crystal, space group, system, theory, result
ZrHfO4, "Pc, monoclinic", "nitrogen–yttrium defect pair (NO–YZr), polar orthorhombic phase, Hf and Zr in alternate (001) planes, charge 0, at a 3-fold site of O, C1 symmetry", r2SCAN meta-GGA, N-O bond distance at the defect site 1.546 Å; net μ_spin 0 Bohr magnetons
ferroelectric orthorhombic HfO2, -, "nitrogen atom occupying an oxygen lattice site (NO), charge +1, at a 3-fold site of O, C1 symmetry", RPBE at r²SCAN's lattice, N-O bond distance at the defect site 1.563 Å
C-type Y2O3, -, "nitrogen atom occupying an oxygen lattice site (NO), charge +2, C1 symmetry", PBEsol at r²SCAN's lattice, N-O bond distance at the defect site 1.381 Å